First-principles data

[HSE06 on r2SCAN geometries] F-passivated Si(111) (one F per top-layer Si), recoil ejection of F from the surface, topmost F, bonded to 1 surface Si atom, initial velocity along the outward normal, 1.15 nm² supercell, T = 0 K (remark: the same calculation in r2SCAN missed its lab check on differences between elements' cohesive energies): energy cost of removing a neutral fluorine atom with all atomic positions fixed = 5.60 eV